Ru2CuAl in P4mm; r2SCAN+rVV10; average volume per atom 13 Å³ per atom